- SnGe5SeTe5 (space group Cm, monoclinic): LDA (remark: doubtful: it includes the strain energy of another functional's geometry) ΔHf -0.12 eV per atom
- Na3PO4 (space group I-42m), on the lattice of Ag3PO4: HSE06 calculated min. direct gap 5.513 eV
- intermetallic TiPtPb (space group F-43m, cubic): PET-OMat-S+D3(BJ) (machine-learned potential) polycrystalline P-wave velocity 3.962 km/s, isotropic aggregate VS 1.791 km/s, Debye temperature from elastic constants 219.7 K
- manganese aluminum (space group P4/mmm, tetragonal), magnetic ordering: UUD: PBEsol mean nearest-neighbor separation 2.579 Å